[r²SCAN] β-trisilicon tetranitride, complex of a vacancy on the nitrogen sublattice and hydrogen at an interstitial site, on the N site with 3 Si neighbours at a mean 1.73 Å, net spin 1 μB at charge +1 and 0 μB at charge 0, in a metastable form at charge 0 (remark: one charge is never the lowest (negative U); a lower electronic state was found; such values missed their lab check): 0 K emission peak width (FWHM) for capture of a CBM electron by the +1 charge state = 0.62 eV
[RPBE//rev-vdW-DF2] Rh(CH2CHCH2)(ad) + H(ad) → Rh(ad) + CH3CHCH2(ad) on Rh(100) (remark: the saddle is only one stage's, and another may be higher; DFT didn't follow the whole path): energy barrier measured from the isolated adsorbed reactants = 0.56 eV
[r2SCAN on HSE06 geometries] HfO2 [Pca21], Ti on Hf's site next to a vacancy of O, charge -1, spin 1/2, on the O site with 4 Hf at a mean 2.18 Å, about C1 symmetry, nucleus: O with 1 Ti at 2.09 Å and 3 Hf at 2.15 to 2.27 Å, 2.09 Å from the atom with the most spin (remark: the electron may be partly the host's own; in a test radical the isotropic part was over 25% off the all-electron value): Fermi contact hyperfine coupling a_iso of ¹⁷O = 1.94 MHz, electron–nuclear dipolar coupling constant T for ¹⁷O (A∥ = A_iso + 2T) = -1.83 MHz
[PBE0-D3(BJ)/SMD//B3LYP-D4] the aqueous cleavage of the Si-O bond of Si(OH)2F-OSiH3 (a cluster model of SiO2) by HF, 1 further explicit water, etchant at 1 mol/L, associative path (remark: this method missed its lab check): ΔG of the reactant complex vs. separated reactants (25 °C) = 16.9 kJ/mol, relative Gibbs free energy of TS1 (Si-F bond forming and 2 H transfers, 25 °C, separated reactants set to zero) = 59.1 kJ/mol, relative Gibbs energy of intermediate 1 (adduct, 25 °C, separated reactants = 0) = 21.2 kJ/mol, ΔG(TS2, 2 H transfers) vs. separated reactants at 25 °C = 59.0 kJ/mol, free energy of intermediate 2 (an adduct) with respect to the isolated reactants at 25 °C = 38.5 kJ/mol, G(product complex) − G(separated reactants) at 25 °C = 8.1 kJ/mol
[r²SCAN] ruthenium monoaluminide (RuAl) [No. 221], in tension along [210], other stresses relaxed (remark: past the first instability in r2SCAN): true tensile stress at 17.5% strain = 30.5 GPa, true tensile stress at 19.1% strain = 31.3 GPa, true tensile stress at 19.7% strain = 31.4 GPa, true tensile stress at 20% strain = 31.3 GPa, true tensile stress at 20.6% strain = 30.5 GPa, true tensile stress at 21.2% strain = 24.9 GPa
[HSE06] ordered Hf0.5Zr0.5O2 [No. 2], silver substituting for hafnium, an ordered alloy: free-to-bound emission linewidth at 300 K (hole capture in charge state -3) = 0.66 eV
[HSE06] elemental silicon (Si), complex of a substitutional carbon impurity and a substitutional zinc impurity, in its lowest form at each charge: trace of the relaxation volume tensor for q = -2, E_F at the VBM = -22.4 Å3, relaxation volume in charge state -2 with the Fermi level at the conduction band minimum = -16.7 Å3, ∂E^f/∂ε_biax, (001) plane, tensile ε > 0, q = -2, E_F = VBM = 172 meV/%, lowest slope of formation energy vs. tensile strain among defect orientations, uniaxial stress along [110], charge -2, Fermi level at the valence band maximum = 72 meV/%, formation energy change per unit tensile strain under [110] uniaxial stress, highest value over orientations, q = -2, E_F at the valence band maximum = 89 meV/%
[HSE06+D3(BJ)//r2SCAN+rVV10] cluster of 4 magnesium atoms on a silanized, (101)-oriented α-cristobalite SiO2 substrate with 2.4 trimethylsilyloxy and 2.4 OH groups per square nanometre, lowest form found, unreacted with the surface (remark: the same calculation in r2SCAN+rVV10 missed its lab check): energy released per atom on forming the adsorbed cluster from free gas-phase atoms (positive if exothermic) = 0.49 eV
[LAK on r2SCAN geometries] a-InZnO (In:Zn = 2:1), In atom (neighbours O at 2.13, 2.16, 2.18, 2.21 and 2.61 Å; H at 1.81 Å; nearest metal In at 3.24 Å; 1.81 Å from the defect) at interstitial H (charge -1; as H on metal; nearest metals In at 1.8 Å, In at 1.9 Å, In at 3.0 Å, In at 3.4 Å and Zn at 3.7 Å) (remark: such values missed their lab check, which had only other elements; a learned potential made the glass; usually not the lowest form at this charge; includes a lasting rearrangement of the glass): ¹¹⁵In C_Q = 210 MHz, EFG asymmetry parameter η = 0.86
[r2SCAN+rVV10] ordered Ga0.5Al0.5Sb [No. 115], phosphorus at an interstitial site, an ordered alloy: Q_Bader(P), q = +1 = -0.68 e, Q_Bader(P), q = 0 = -1.35 e, Q_Bader(P), q = -1 = -1.38 e
[r2SCAN molecular dynamics] monoclinic-phase ZrO2 (-111), bare prior to replacing O with 2 Cl (3.0 per square nanometre), recoil ejection of Zr from the surface, kick along the outward normal to the Zr atom, which has 4 Zr-O and 2 Zr-Cl bonds to the surface and lies 2.35 Å below the highest atom, 1.33 nm² cell at 0 K (remark: not checked against measurements; may be off, as the trajectory didn't conserve energy well; the free atom's calculated spin isn't the real one's; it probably has to squeeze past another atom): threshold recoil energy at which the Zr leaves as ZrCl2O = 20.2 eV
[r²SCAN] La_Sr-doped cubic SrTiO3 (Pm-3m) at 6.25% Sr-site occupancy (1.0×10^21 cm^-3), periodic array of neutral dopants, at the undoped r2SCAN lattice, no spin-orbit coupling (remark: not checked against measurements; forms that distort the whole host were lower): E_F − E_C = 0.151 eV
[r²SCAN] glassy Ga2O3, O atom (bonded to 3 Ga; 2.66 Å from the defect) at an O vacancy (charge 0; the missing O was bonded to 4 Ga; nearest metals Ga at 1.2 Å, Ga at 1.7 Å, Ga at 2.2 Å, Ga at 2.5 Å and Ga at 3.5 Å) (remark: such values missed their lab check; a learned potential made the glass): C_Q(¹⁷O) = 6.03 MHz, EFG asymmetry parameter η = 0.52
[harmonic transition-state theory on optB88-vdW//rev-vdW-DF2] *SiH2I → *SiH2 + *I over Mo(111) (remark: the same calculation in rev-vdW-DF2 missed its lab check on barriers; no saddle, as the path falls straight to the products; a reactant or product has no intact minimum): lg(k_rev/s⁻¹) at 300 °C, site-normalised, unit coverages = -3.1
[r²SCAN] amorphous phase of In-Ga-Zn-O with 2:1:3 cation stoichiometry, In atom (bonded to 5 O and 1 H; to 6 O without the defect; 1.96 Å from the defect) at an O vacancy holding one H (charge +1; as H on metal; the missing O was bonded to 1 In, 1 Ga and 1 Zn; nearest metals Zn at 1.9 Å, In at 2.2 Å, In at 3.0 Å, Zn at 3.1 Å and Zn at 3.1 Å) (remark: not checked against measurements; a learned potential made the glass; includes a lasting rearrangement of the glass; without the cell's charged background, about 0.2 eV higher per unit of positive charge; with the core hole its sign may differ): initial-state chemical shift of the In 1s binding energy from its mean in the defect-free film = 0.32 eV, initial-state ΔBE(In 1s) vs. the same atom without the defect = 0.26 eV
[RPBE ΔSCF on r2SCAN+rVV10 geometries] clean CoSi2(111) surface with Si–Co–Si trilayer termination, F atom (bonded to Mo, and to Si of the surface; one of 3 alike) of intact adsorbed MoF6, coverage 0.91 per nm² (remark: its lab check passed, but had no case like this; partly dissociated, with a bond stretched by over 18%; at best metastable, as a reacted form is lower): F 1s binding energy (referenced to the Fermi level, calibrated to one measured line) = 685.62 eV
[HSE06] theta-aluminum(III) oxide, complex of nitrogen substituting for oxygen and a vacancy on the aluminum sublattice, charge -1, spin 1/2, on the Al site with 4 O at a mean 1.77 Å and the O site with 3 Al at a mean 1.79 Å, about C1 symmetry, nucleus: O with 1 N at 1.35 Å and 1 Al at 1.95 Å, 1.35 Å from the atom with the most spin (remark: this charge is never the stable one): spin-up minus spin-down p occupation in the atom's PAW sphere = 0.252 electrons
[r2SCAN with semicore states] amorphous In-Zn oxide (In:Zn = 1:5), O atom (bonded to 1 In and 3 Zn at 1.97 to 2.18 Å) (the lower in coupling of 2 such), defect-free, quenched sample 3 (remark: such values missed their lab check; a learned potential made the glass): C_Q(¹⁷O) = 1.58 MHz
[r2SCAN ΔSCF on r2SCAN+rVV10 geometries] clean W(110), Si atom (bonded to 4 W of the surface) of reacted SiI4 (split into Si (on W) and 4 × I (on W)), coverage 0.88 per nm² (remark: its lab check passed, but had no case like this; other products may be lower): Si 2p3/2 binding energy (referenced to the Fermi level, calibrated to one measured line) = 97.99 eV
[DD-PBE0] F on O's site in amorphous In-Zn oxide (In:Zn = 1:2), at an O site originally bonded to In at 2.11 Å, In at 2.13 Å, In at 2.26 Å, In at 2.32 Å (remark: a learned potential made the glass; not checked against measurements; one site in one model; may include the glass's own relaxation; includes a lasting rearrangement of the glass): Fermi level, counted upwards from the conduction band minimum, at which the ion takes two electrons and parts into a neutral O vacancy and a distant ion (charge +1) = 0.17 eV
[r²SCAN] cubic SrTiO3 (Pm-3m) with F on 1.23% of the O sites (6.2×10²⁰ cm⁻³), periodic array of neutral dopants, at the undoped r2SCAN lattice, no spin-orbit coupling (remark: not checked against measurements; forms that distort the whole host were lower): Fermi level relative to the conduction band minimum of the undoped host at the same electron concentration with a jellium background = 0.112 eV
[rev-vdW-DF2] atomic Cl adsorbed on Al/Rh-terminated RhAl(110) precovered with 5.9 Cl per nm², 1.01 nm² cell: nearest-neighbour Cl_ads–Al_surf distance = 2.32 Å, nearest-neighbour Cl_ads–Rh_surf distance = 2.60 Å
[r2SCAN+rVV10] CF4 on a free-standing WSe2 monolayer, coverage 0.66 per nm², intact: net QTAIM charge of the adsorbate = -0.03 e, vacuum level shift ΔE_vac due to adsorption = -0.02 eV
[rev-vdW-DF2] F absorbed interstitially just under the (100) surface of Cu, 1.7 F atoms/nm², most stable site 2.15 to 4.3 Å deep: wavenumber ν̃ of the lowest of three localised fluorine vibrations in a static lattice = 253 cm^-1, F local vibrational mode (LVM) frequency, middle of three, host frozen = 261 cm^-1, F vib. freq. (fixed host, max. of 3 modes) = 312 cm^-1
[PBEsol on HSE06 geometries] diamond (carbon), substitutional indium impurity, charge 0, spin 1/2, about C3v symmetry: total net spin on carbon atoms = 0.92 electrons, total net spin on indium atoms = 0.08 electrons
[ωB97M-V//r2SCAN+rVV10] octafluorocyclobutane adsorbed on bare AlN(10-10), coverage 1.08 per nm², intact (remark: not checked against measurements): binding energy to the surface (negative if bound) = -0.65 eV
[r2SCAN+rVV10] otherwise H-covered Ge(001)-2×1, reaction PHC(CH3)3* → PH2* + CH2C(CH3)2(g) (β-hydride elimination; the group's β H atom goes to the P atom that bore the alkyl) at the two atoms of one dimer (Ge-PHC(CH3)3 and Ge-H), 2.56 nm² cell: interatomic distance of the newly created H-P bond in the reaction product = 1.42 Å
[r2SCAN on r2SCAN+rVV10 geometries] bare In0.5Ga0.5As(110) surface, N atom (bonded to 2 H and N) of intact adsorbed N2H4, coverage 0.69 per nm² (remark: the alloy is an ordered stand-in): Bader charge on N in the ground state = -0.79 e, final-state partial charge on N from Bader analysis, including the charge of the core hole = -0.89 e, number of electrons gained by the adsorbate on core-hole formation from Bader analysis, which overestimates the charge transfer = 0.31
[rev-vdW-DF2] phase change BiBr3 (solid) → BiBr3 (gas), layered structure, space group C2/m, 2 formula units per primitive cell (remark: this method missed its lab check on differences between like compounds; this functional's sublimation energies depend on the pseudopotentials): ΔE_sub (static, no vibrations) = 137.3 kJ/mol, molar sublimation enthalpy Δ_subH_m(298 K) = 132.5 kJ/mol
[HISS + one-dimensional multiphonon theory with HSE06 coupling] gallium mononitride (GaN), complex of manganese substituting for gallium and hydrogen at an interstitial site, net spin 4 μB at charge +1 and 5 μB at charge 0 (remark: other routes probably dominate; such values missed their lab check badly, and real capture can be far faster): σ_n (direct multiphonon, 300 K, q = +1) = 2.3e-24 cm²
[HSE06] boron nitride (BN) [No. 216], antisite nitrogen on the boron sublattice, charge -1, spin 1/2, about Cs symmetry, nucleus: B with 4 N at 1.48 to 1.58 Å, 1.48 Å from the atom with the most spin, mean of 2 alike (remark: in a test radical the isotropic part was over 25% off the all-electron value): isotropic ¹¹B hyperfine coupling constant = -13.6 MHz, ¹¹B anisotropic hyperfine constant b (A∥ = a + 2b) = 2.12 MHz
[LAK + Landauer transport] Mg substituting for Al at the Σ5 (310)[001] symmetric tilt grain boundary in θ-CuAl2, 2.2 solute atoms per nm² (remark: the same calculation in r2SCAN missed its lab check on pure metals' clean boundaries; may include another fault beside the boundary; may not be converged): solute-induced increase in specific grain boundary resistance = 0.093 fΩ m², RA = 0.617 fΩ m², average electron reflection coefficient = 35.9 %, G/A (Landauer) = 0.5822 ×10¹⁵ S/m²